Formula	Space group	Case	Functional	Remark	Energy released on relaxing charge state 0 from the equilibrium geometry of charge state -1 to its own [eV]	SHR in charge state 0, from the geometry of charge state -1	Effective vibrational energy ħΩ of the charge 0 state along the 0/-1 configuration coordinate [meV]	Energy released on relaxing charge state -1 from the equilibrium geometry of charge state 0 to its own [eV]	SHR in charge state -1, from the geometry of charge state 0	Effective vibrational energy ħΩ of the charge -1 state along the 0/-1 configuration coordinate [meV]
monoclinic zirconium oxide	P2_1/c	Hg atom occupying a Zr lattice site, N↑ − N↓ equivalent to 0 μB at q = 0 and 1 μB at q = -1, higher-lying local minimum at q = 0	DD-r2SCAN	a lower electronic state was found; one charge is never the lowest (negative U); such values missed their lab check	1.26	36	30	1.22	51	20